| Compound | Space group | Method | Result |
|---|---|---|---|
| NiAuIn4 | No. 123 | r2SCAN meta-GGA | states at the Fermi level per eV per atom of its element (Ni 3d) 0.38; states at the Fermi level per eV per atom of its element (Au 5d) 0.063; states at the Fermi level per eV per atom of its element (In 5s) 0.058; states at the Fermi level per eV per atom of its element (In 5p) 0.32 |
| Co4ZnGa5 | No. 123 | r2SCAN meta-GGA | states at the Fermi level per eV per atom of its element (Co 3d) 0.41; states at the Fermi level per eV per atom of its element (Zn 3d) 0.008; states at the Fermi level per eV per atom of its element (Ga 4s) 0.027; states at the Fermi level per eV per atom of its element (Ga 4p) 0.12 |
| Li5Au6Sn | No. 71 | r2SCAN meta-GGA | states at the Fermi level per eV per atom of its element (Au 5d) 0.049; states at the Fermi level per eV per atom of its element (Sn 5s) 0.074; states at the Fermi level per eV per atom of its element (Sn 5p) 0.49 |
| Ni2RhPtGe2 | No. 99 | r2SCAN meta-GGA | states at the Fermi level per eV per atom of its element (Ni 3d) 0.57; states at the Fermi level per eV per atom of its element (Rh 4d) 0.51; states at the Fermi level per eV per atom of its element (Pt 5d) 0.17; states at the Fermi level per eV per atom of its element (Ge 4s) 0.052; states at the Fermi level per eV per atom of its element (Ge 4p) 0.19 |
| Tb3Ru4Al12 | P63/mmc | r2SCAN meta-GGA | states at the Fermi level per eV per atom of its element (Tb 5d) 0.59; states at the Fermi level per eV per atom of its element (Ru 4d) 0.54; states at the Fermi level per eV per atom of its element (Al 3p) 0.23 |
| InIr4Se8 | No. 216 | r2SCAN meta-GGA | states at the Fermi level per eV per atom of its element (In 5s) 0.003; states at the Fermi level per eV per atom of its element (In 5p) 0.018; states at the Fermi level per eV per atom of its element (Ir 5d) 0.96; states at the Fermi level per eV per atom of its element (Se 4p) 0.52 |
| BaPd4As3 | P4/mmm | r2SCAN meta-GGA | states at the Fermi level per eV per atom of its element (Ba 5d) 0.31; states at the Fermi level per eV per atom of its element (Pd 4d) 0.42; states at the Fermi level per eV per atom of its element (As 4s) 0.031; states at the Fermi level per eV per atom of its element (As 4p) 0.60 |
| Ba2YbAg5S6 | No. 12 | r2SCAN meta-GGA | states at the Fermi level per eV per atom of its element (Ag 4d) 0.16; states at the Fermi level per eV per atom of its element (Ba 5d) 0.042; states at the Fermi level per eV per atom of its element (Yb 5d) 0.023; states at the Fermi level per eV per atom of its element (Yb 4f) 2.90; states at the Fermi level per eV per atom of its element (S 3p) 0.33 |
| Na6AgF12 | No. 148 | r2SCAN meta-GGA | states at the Fermi level per eV per atom of its element (Ag 4d) 0.65; states at the Fermi level per eV per atom of its element (F 2p) 0.15 |
| Sr3Pt7Cu2 | No. 166 | r2SCAN meta-GGA | states at the Fermi level per eV per atom of its element (Sr 4d) 0.16; states at the Fermi level per eV per atom of its element (Pt 5d) 0.54; states at the Fermi level per eV per atom of its element (Cu 3d) 0.19 |
| Zr4CuAl2 | No. 107 | r2SCAN meta-GGA | states at the Fermi level per eV per atom of its element (Zr 4d) 0.89; states at the Fermi level per eV per atom of its element (Cu 3d) 0.10; states at the Fermi level per eV per atom of its element (Al 3p) 0.23 |
| WFeRhPt | No. 119 | r2SCAN meta-GGA | states at the Fermi level per eV per atom of its element (W 5d) 0.56; states at the Fermi level per eV per atom of its element (Fe 3d) 0.46; states at the Fermi level per eV per atom of its element (Rh 4d) 0.28; states at the Fermi level per eV per atom of its element (Pt 5d) 0.17 |